1. diffusion of H toward the bulk at the stepped Ru(10-15) surface, inward hop of the weakest-bound H (9.9 nm⁻², 10/cell) from the most stable site at depth ≤2.15 Å to the most stable site at depth 2.15–4.3 Å, other adatoms remaining on the surface, no tunneling: r2SCAN+rVV10 + harmonic transition-state theory on rescaled rev-vdW-DF2 geometries and vibrations (remark: not checked against measurements) log₁₀(k/s⁻¹) at 200 °C 5.0, log₁₀(k/s⁻¹) at 300 °C 6.4, log₁₀(k/s⁻¹) at 400 °C 7.4
2. cubic BAs (space group F-43m, cubic), antimony interstitial, at the global minimum of its migration energy profile: hybrid DFT (HSE06) (remark: not checked against measurements) V_rel (q = +1, EF = VBM) 38.9 Å³, ΔV_rel (q = +1, EF = EC) 37.8 Å³